Cu2ZnSnS4 (copper zinc tin sulphide) (Pmn21), temperature: 300, bands: hse06, doping: 19; r²SCAN's bands fitted to HSE06's (with spin-orbit coupling); HSE06+SOC band gap of the bands used (negative for band overlap): 1.22 eV
BaZnS2 (Pnma), temperature: 600, bands: hse06, doping: 19; r²SCAN's bands fitted to HSE06's (with spin-orbit coupling); HSE06+SOC band gap of the bands used (negative for band overlap): 2.78 eV